- hexagonal close-packed aluminum, (10-10) slab, 9.8 Å film: revPBE+D3(BJ) work function 4.0 eV; vs expt.: Al (fcc, Fm-3m): work function = 4.2 eV (photoelectric)